Calculated properties

Task: estimate the r²SCAN result for NbRhCoZn (space group I-4m2, no. 119) (under an applied pressure of 20 GPa).
Answer: volume per atom 12.6 A^3/atom

Task: estimate the GGA-PBEsol result for Ta2MnFeRu4 (space group I4/mmm).
Answer: volume per atom 14.2 A^3/atom

Q: What does GGA-PBEsol give for ordered In0.75Al0.25P0.75As0.25 (space group Amm2, no. 38)?
A: The volume per atom is 24.7 A^3/atom.

Q: What does PET-OMat-S+D3(BJ) (machine-learned potential) give for YVS4 (space group P-1, no. 2) (under an applied pressure of 1 GPa)?
A: The volume per atom is 22.3 A^3/atom.

Q: What does GFN1-xTB (tight binding) give for SiSn (space group P-6m2) (+0.8% biaxial strain in the (0001) plane)?
A: The volume per atom is 27.4 A^3/atom.

Task: estimate the HSE12 result for Ir3Sn2Pb (space group R32).
Answer: volume per atom 19.6 A^3/atom

Q: What does GFN1-xTB (tight binding) give for In3Al2NAs4 (space group R3m)?
A: The volume per atom is 22.2 A^3/atom.

Q: What does PET-OMAD-S (machine-learned potential) give for PbCd3Se2Te2 (space group Cm, no. 8)?
A: The volume per atom is 32.0 A^3/atom.